DFT results

We ran ωB97M-V//PBE0-D3(BJ) on the gas-phase reaction [ZnMeEt]2 → 2 ZnMeEt (remark: not checked against measurements; the dimer is a loose pair) and found that its enthalpy of dissociation at 298 K is 19.2 kJ/mol, its ΔGr at 298 K and 1 bar is -32 kJ/mol, its ΔGr at 500 K and 1 bar is -71 kJ/mol and its ΔGr at 700 K and 1 bar is -109 kJ/mol.
We ran ωB97X-D3(BJ) on gaseous SnI3 (name: tin triiodide) and found that its harmonic normal-mode frequency no. 1 of 6 counted from the lowest is 48 cm⁻¹, its harmonic normal-mode frequency no. 2 of 6 counted from the lowest is 50 cm⁻¹, its harmonic normal-mode frequency no. 3 of 6 counted from the lowest is 70 cm⁻¹, its harmonic normal-mode frequency no. 4 of 6 counted from the lowest is 187 cm⁻¹, its harmonic normal-mode frequency no. 5 of 6 counted from the lowest is 233 cm⁻¹ and its harmonic normal-mode frequency no. 6 of 6 counted from the lowest is 233 cm⁻¹.
When a single Mg atom adsorbed on a suspended 2H-WSe2 monolayer is calculated with r²SCAN+rVV10 + SOC (remark: such values missed their lab check), the charge-state transition level (+/0) referenced to the VBM is 0.49 eV, the charge-state transition level (+/0) under the CBM is 0.92 eV and the (+1/0) charge transition level relative to the vacuum level is -4.60 eV.
We ran r2SCAN meta-GGA on amorphous Al2SiO5 with one added Zn atom (q = +1, midgap Fermi level, mean over the most stable site in each supercell) (remark: not checked against measurements; a learned potential made the glass) and found that its E_sol vs. bulk Zn is 1.49 eV and its solution energy referenced to the isolated Zn atom is 0.02 eV.
We ran PBE0-D3(BJ)//ωB97X-D3(BJ) on the gas-phase dissociative ionization e⁻ + NiCl2(OMe2) → NiCl2⁺ + Me2O + 2 e⁻ (remark: not checked against measurements; a ground state's spin is unsure) and found that its thermochemical threshold at 0 K is 12.11 eV.
When an In atom (bonded to 5 O; to 6 O without the defect; 2.61 Å from the defect) at an O vacancy (charge 0; the missing O was bonded to 2 In, 1 Ga and 1 Zn; nearest metals Zn at 1.5 Å, Ga at 1.6 Å, In at 2.3 Å, In at 2.6 Å and Zn at 3.8 Å) in InGaZnO4 in a low-density amorphous state at 5.53 g/cm³ is calculated with HSE06 on r²SCAN geometries (remark: such values missed their lab check, which had only other elements; a learned potential made the glass), the ¹¹⁵In quadrupolar coupling constant C_Q is -211 MHz.
When the aqueous equilibrium [Ga(H2O)6]³⁺ + H2PO4⁻ ⇌ [Ga(H2PO4)(H2O)5]²⁺ + H2O (ligand, in any protonation state: phosphate) is calculated with ωB97M-V/SMD//B3LYP-D4 with 12 explicit outer waters (remark: this method missed its lab check; the method's mean absolute error on like measurements is 1.8 log units), the log10 of the complex formation constant at 25 °C is 3.1 and the standard Gibbs free energy change for the reaction at 25 °C is -17.8 kJ/mol.
When the point defect C_i in monoclinic HfO2 (charge -1, spin 1/2, about C1 symmetry, nucleus: Hf with 7 O at 2.11 to 2.31 Å and 1 C at 2.17 Å, 2.17 Å from the atom with the most spin) is calculated with DD-PBE0 on HSE06 geometries (remark: this charge is never the stable one; the isotropic part lacks core polarization), the A_iso(¹⁷⁷Hf) is 6.31 MHz and the ¹⁷⁷Hf anisotropic hyperfine parameter b (A∥ = a + 2b) is 2.49 MHz.
When the reaction Ga* + 3 F* → Ga vacancy + GaF3(g) at a top Ga atom (originally bonded to 5 F) on non-crystalline GaF3 (1.39 nm² surface cell) is calculated with RPBE//r²SCAN+rVV10 (remark: not checked against measurements; one site of one small amorphous model), the E_des(etch product) is 1.69 eV.
We ran r²SCAN+rVV10 on the etch reaction CoCl2(s) + H2(g) → CoHCl(g) + HCl(g) of bulk CoCl2 [R-3m] (remark: a structure isn't fully relaxed) and found that its overall reaction energy per atom removed is 4.02 eV.
We ran DFT (PBEsol) on Al0.67Sc0.33N (wurtzite), Y content 8.33% of cation sites ((0001) film, biaxial strain ε = -2%, one quasi-random cation arrangement in an Al28Sc16Y4N48 cell) (remark: not checked against measurements) and found that its static relative permittivity εr normal to c at constant strain is 10.55 and its static dielectric constant parallel to c at constant strain, ε∥^S is 13.64.
We ran DFT-LDA on cation-codoped polar orthorhombic ZrO2 containing Gd (3.12% of cation sites) and Ta (3.12% of cation sites) (cell and ions relaxed to zero stress, single Zr30GdTaO64 SQS cell, single-domain state, 1 along the long axis, 3 along P measured from the fluorite phase) (remark: not checked against measurements) and found that its piezoelectric coefficient d33 is -3.7 pm/V, its piezoelectric coefficient d31 is -0.9 pm/V, its piezoelectric coefficient d32 is -2.8 pm/V, its piezoelectric coefficient d15 is -2.0 pm/V, its piezoelectric coefficient d24 is 9.3 pm/V and its d33,f piezo coefficient of a clamped thin film (c-axis direction) is -5.00 pm/V.
We ran r²SCAN+rVV10 on the reaction [C2H3O2]* + MoO2Cl2 → Cl* + [C2H3O2]MoO2Cl* at a full inhibitor layer of acetic acid (bound by AcOH + OH* → C2H3O2* + H2O; 4.5 per nm²), less one molecule per cell, on hydroxylated monoclinic ZrO2(-111) facet bearing 4.5 bridging OH groups per square nanometer (1.33 nm² supercell) (remark: not checked against measurements; in the adsorbed product the ligand only bridges to the surface) and found that its ΔE_rxn (separated reactants → adsorbed products) is -0.67 eV.
When Ga-P bond breaking by H2O in the water-solvated Ga(OH)2(H2O)-PH2 cluster model of GaP (hydrolyzed in pure water, 3 more waters included explicitly) is calculated with DLPNO-CCSD(T)/CBS//B3LYP-D4 plus ωB97M-V/SMD solvation (remark: this method missed its lab check; in ωB97M-V/SMD it lies below a neighboring minimum, so is no barrier from that side; includes the metal's uptake of water; the metal may hold too few waters), the ΔG of TS2 vs. separated reactants (Ga–P cleavage, 25 °C) is 15.2 kJ/mol.
When an ordered monolayer of the thiol C6H6S (R-SH → RS* + H*, R = phenyl, H* on a surface anion) on bare Cu2O(111) (4.84 molecules per nm², 3 per cell) is calculated with rev-vdW-DF2 (remark: not checked against measurements; a non-stoichiometric surface may be more stable; the molecules pull a cation off the surface, and may etch it), the SAM formation energy per molecule vs the unfunctionalized surface and gas-phase precursor (negative if exothermic) is -1.91 eV and the ΔE_rxn per unit area (vs uncoated surface + gas, negative if exothermic) is -9.2 eV/nm².
When inward diffusive transport of N at the mixed Al–Ir termination of IrAl(110) (2.0 N/nm², most stable site at depth ≤ 2.15 Å → most stable site at 2.15–4.3 Å depth) is calculated with BEEF-vdW on rescaled rev-vdW-DF2 geometries (remark: not checked against measurements), the energy barrier for the entire pathway, neglecting zero-point vibrational energy is 1.09 eV.
We ran ωB97X-D3(BJ) on the product complex of the gas-phase reaction Ru(C2H5)Cp(CO)2 + SiH(OSiH3)3 → RuHCp(CO)2 + Si(OSiH3)3(CH2CH3) (singlet; second reactant: a molecular model of a hydride; surface modeled: silica) and found that its entropy difference ΔS vs. free reactants (298 K, 1 bar) is -177.1 J/(mol K) and its sum of Hirshfeld charges on the atoms of the first reactant is 0.08 e.
When the point defect Vac_Si in tetragonal tantalum silicide (Ta2Si) [I4/mcm] is calculated with RPBE (remark: the same calculation in r2SCAN missed its lab check on diffusion in compounds), the effective defect formation energy in the stoichiometric compound at 300 °C is 2.42 eV.
When the reaction CH3I* → CH3* + I* on Al-terminated θ-CuAl2(001) is calculated with r²SCAN+rVV10//rev-vdW-DF2 (remark: the same calculation in rev-vdW-DF2 missed its lab check), the Ea from the adsorbed reactant is 0.66 eV and the energy of the activated complex relative to the reactant in the gas phase is 0.13 eV.
We ran r²SCAN+rVV10//rev-vdW-DF2 on the reaction MoO2(HCl)N* → MoO2N* + HCl* on Mo/N-terminated β-Mo2N(001) (remark: the same calculation in rev-vdW-DF2 missed its lab check; only an estimate, as no saddle converged; further bonds break past the saddle) and found that its Ea from the adsorbed reactant is 0.05 eV.
When a surface N atom (bonded to 5 Ti, and to Mo of the adsorbate; 0.1 Å above the adsorbate-free surface's top heavy atom) beside intact adsorbed MoCl5 on clean TiN(100) (adsorbed at a surface density of 0.86 × 10¹⁴ per cm²) is calculated with PBEsol ΔSCF on r²SCAN+rVV10 geometries (remark: its lab check passed, but had no case like this; may be in another magnetic state), the binding energy of the N 1s photoemission line (zero at the Fermi level, calibrated using one measured line) is 397.55 eV and the N 1s CLS relative to the substrate component is 0.11 eV.
We ran ωB97M-V/SMD//B3LYP-D4 with no outer waters on water-solvated HNO3 (singlet, protonated at O; ligand, in any protonation state: nitrate) and found that its partial charge on the most negative donor atom from intrinsic atomic orbital analysis is -0.43 e and its partial charge on the most positive H atom from intrinsic atomic orbital analysis is 0.455 e.
When P on As's site in zinc-blende AlAs [F-43m] (neutral, 1e20 defects/cm³) is calculated with r²SCAN + T-matrix and Boltzmann transport (remark: this method missed its lab check), the avg. phonon-defect scattering rate (ΔIFC only, f = 0.5 THz) is 0.00019 ns⁻¹, the avg. phonon-defect scattering rate (ΔIFC only, f = 1 THz) is 0.0034 ns⁻¹, the avg. phonon-defect scattering rate (ΔIFC only, f = 1.5 THz) is 0.026 ns⁻¹, the avg. phonon-defect scattering rate (ΔIFC only, f = 2 THz) is 0.14 ns⁻¹, the avg. phonon-defect scattering rate (ΔIFC only, f = 3 THz) is 2.6 ns⁻¹ and the avg. phonon-defect scattering rate (ΔIFC only, f = 4 THz) is 3.9 ns⁻¹.
We ran RPBE//rev-vdW-DF2 on the reaction Al(C2H5)3* + NiCl2* → Al(C2H5)3Cl* + NiCl* on Al/Ni-terminated NiAl(110) (remark: the saddle is only one stage's, and another may be higher; DFT didn't follow the whole path) and found that its activation energy relative to the separately adsorbed reactants is 0.58 eV.